Crystal	System	Functional	Remark	Segregation energy from a substitutional site in bulk Mo (negative if bound) (most stable site) [eV]
S at the Σ13 (431)[-111] symmetric tilt grain boundary in bcc Mo	one solute atom per 1.01 nm²	DFT-PBEsol	the same calculation in r2SCAN missed its lab check	-1.81